First-principles data

Neutral Ge on the Nb site (Ge_Nb) in NbRu₃Ge₂ (space group P4/mmm) (simulation box of 24 atoms) was studied in r2SCAN meta-GGA, where its average outward displacement of the defect's nearest neighbors equals -0.018 Å and its greatest distance moved by any host atom equals 0.052 Å.